Calculated properties

rev-vdW-DF2 predicts that MoO(CH2CHCH2) adsorbed on Mo(110) (remark: this method missed its lab check) has a formation energy (reference phases: Mo(s), CH₄(g), H₂O(g), H₂(g)) of 0.45 eV.